DFT results

| Formula | Case | Theory | Remark | log10 kr (reverse reaction, kr in s⁻¹) at 250 °C |
|---|---|---|---|---|
| clean (110) surface of tungsten | reaction HfCl4 → HfCl3* + Cl* at a full inhibitor layer of butylphosphonic acid (bound by BuPO3H2 → PC4H10O3* + ½ H2; 5.4 per nm²), 10 Pa gas pressure, 1.48 nm² cell | transition-state theory on rev-vdW-DF2//r²SCAN+rVV10 | not checked against measurements; from a constrained structure, not a true saddle; includes a rearrangement of the surface; the inhibitors move aside, over an unknown barrier; the top may be a constrained point on the way into the layer; with estimated vibrations | -2.8 |